Calculated properties

Formula  Space group  System  Functional  Remark  Result
MgHg3S4  P-43m, no. 215  -  BLYP  -  Hill shear modulus 16.64 GPa; aggregate Young's modulus Y (VRH) 44.26 GPa; single-crystal elastic constant C11 56.12 GPa; single-crystal elastic constant C12 37.18 GPa; single-crystal elastic constant C44 24.25 GPa
Zr2OsSi2  C2/m  on the lattice of Zr2FeSi2  MACE-MPA-0 (machine-learned potential)  -  Hill shear modulus 103.9 GPa; aggregate Young's modulus Y (VRH) 272.7 GPa; Poisson's ratio νH in the Hill approximation 0.312; polycrystalline longitudinal elastic wave velocity vl 6.546 km s⁻¹; speed of sound (shear waves, polycrystal) 3.419 km s⁻¹; θD^el 451.7 K
HfCoSi  R-3m, no. 166  at the lattice parameters of VCoSi  SevenNet-l3i5 (machine-learned potential)  -  Hill shear modulus 41.80 GPa; aggregate Young's modulus Y (VRH) 119.1 GPa; single-crystal elastic constant C11 297.4 GPa; single-crystal elastic constant C12 240.4 GPa; single-crystal elastic constant C13 240.6 GPa; single-crystal elastic constant C33 321.4 GPa
SrHfN2O8  P-3, no. 147  -  MACE-MPA-0 (machine-learned potential)  -  Hill shear modulus 20.88 GPa; aggregate Young's modulus Y (VRH) 55.58 GPa; single-crystal elastic constant C11 107.2 GPa; single-crystal elastic constant C12 28.82 GPa; single-crystal elastic constant C13 35.22 GPa; single-crystal elastic constant C33 82.03 GPa
CuAu-type copper indium sulfide  -  -  PET-OMat-S (machine-learned potential)  -  Hill shear modulus 25.36 GPa; aggregate Young's modulus Y (VRH) 67.36 GPa; single-crystal elastic constant C11 111.5 GPa; single-crystal elastic constant C12 32.30 GPa; single-crystal elastic constant C13 54.27 GPa; single-crystal elastic constant C33 83.13 GPa
Ba4SSe3  Cmmm, no. 65  -  PET-OMAD-S (machine-learned potential)  -  Hill shear modulus 21.20 GPa; aggregate Young's modulus Y (VRH) 54.00 GPa; Poisson's ratio νH in the Hill approximation 0.274; polycrystalline longitudinal elastic wave velocity vl 3.714 km s⁻¹; speed of sound (shear waves, polycrystal) 2.074 km s⁻¹; θD^el 211.2 K
Al4BAs5  I-4m2, no. 119  -  GFN1-xTB (tight binding)  -  Hill shear modulus 23.15 GPa; aggregate Young's modulus Y (VRH) 63.26 GPa; single-crystal elastic constant C11 132.0 GPa; single-crystal elastic constant C12 38.31 GPa; single-crystal elastic constant C13 61.35 GPa; single-crystal elastic constant C33 123.7 GPa
Hg7S3Te4  R3m, no. 160  -  Stillinger-Weber (force field)  -  Hill shear modulus 15.98 GPa; aggregate Young's modulus Y (VRH) 43.30 GPa; single-crystal elastic constant C11 70.45 GPa; single-crystal elastic constant C12 38.81 GPa; single-crystal elastic constant C13 37.33 GPa; single-crystal elastic constant C33 79.60 GPa
Ag2HgGeSe3Te  Cm  -  PET-OMat-S (machine-learned potential)  -  Hill shear modulus 13.62 GPa; aggregate Young's modulus Y (VRH) 36.81 GPa; Poisson's ratio νH in the Hill approximation 0.351; polycrystalline longitudinal elastic wave velocity vl 3.113 km s⁻¹; speed of sound (shear waves, polycrystal) 1.490 km s⁻¹; θD^el 162.6 K
Sr4CaCu  P4/mmm, no. 123  -  PBEsol  -  Hill shear modulus 9.28 GPa; aggregate Young's modulus Y (VRH) 23.61 GPa; single-crystal elastic constant C11 39.81 GPa; single-crystal elastic constant C12 0.87 GPa; single-crystal elastic constant C13 12.18 GPa; single-crystal elastic constant C33 25.40 GPa
SrRu2O6  P-31m, no. 162  -  PET-OMAD-S (machine-learned potential)  -  Hill shear modulus 39.28 GPa; aggregate Young's modulus Y (VRH) 103.9 GPa; single-crystal elastic constant C11 227.3 GPa; single-crystal elastic constant C12 141.5 GPa; single-crystal elastic constant C13 54.78 GPa; single-crystal elastic constant C33 85.92 GPa
AuCuSe  Cmcm, no. 63  -  MACE-MPA-0 (machine-learned potential)  -  Hill shear modulus 16.48 GPa; aggregate Young's modulus Y (VRH) 44.28 GPa; Poisson's ratio νH in the Hill approximation 0.344; polycrystalline longitudinal elastic wave velocity vl 2.782 km s⁻¹; speed of sound (shear waves, polycrystal) 1.357 km s⁻¹; θD^el 164.5 K
Ga4AsSb3  I-42m, no. 121  -  PBEsol  -  Hill shear modulus 32.73 GPa; aggregate Young's modulus Y (VRH) 82.24 GPa; single-crystal elastic constant C11 87.24 GPa; single-crystal elastic constant C12 40.72 GPa; single-crystal elastic constant C13 40.89 GPa; single-crystal elastic constant C33 86.71 GPa
Ti6Al2O  Fm-3m, no. 225  -  r2SCAN  -  Hill shear modulus 64.72 GPa; aggregate Young's modulus Y (VRH) 168.6 GPa; single-crystal elastic constant C11 181.4 GPa; single-crystal elastic constant C12 122.8 GPa; single-crystal elastic constant C44 109.2 GPa; Poisson's ratio νH in the Hill approximation 0.303
Zr2InTe4  P2/m  -  MACE-MPA-0 (machine-learned potential)  -  Hill shear modulus 16.34 GPa; aggregate Young's modulus Y (VRH) 39.16 GPa; Poisson's ratio νH in the Hill approximation 0.199; polycrystalline longitudinal elastic wave velocity vl 2.774 km s⁻¹; speed of sound (shear waves, polycrystal) 1.701 km s⁻¹; θD^el 172.7 K
Mg2Ga2Te2Se3  P-3m1, no. 164  -  r2SCAN+D3(BJ)  doubtful  Hill shear modulus 13.19 GPa; single-crystal elastic constant C33 55.88 GPa; Poisson's ratio νH in the Hill approximation 0.347